Simulation summary

Within DD-PBE0 on HSE06 geometries, Tc on In's site in bixbyite In2O3 (Ia-3) (charge +3, spin 1/2, on the In site with 6 O at a mean 2.19 Å, about C2 symmetry, nucleus: Tc with 6 O at 1.78 to 2.18 Å, part of the defect and with the most spin) (remark: transition-metal guests' couplings missed their lab check; the orbital term is left out, and may be large) is found to have a technetium-99 anisotropic hyperfine coupling b (A∥ = a + 2b) of -135 MHz.